{"compound": "free-standing ZrO2 slab (parent phase: polar orthorhombic Pca21, orientation: (111), cation layers: 6)", "system": "polar axis c, with 1 × (OH⁻ added on the positive face and H⁺ added on the negative face), doped with 2 N for O and 1 O vacancy per 46 Å² cell, dopants in the outermost cation layer at the polarization's positive face", "method": "LDA on r2SCAN+rVV10 geometries", "remark": "not checked against measurements; includes a lasting rearrangement of the host", "N solution energy E_sol (NH3 as source, H2O as by-product) [eV per N]": 2.100}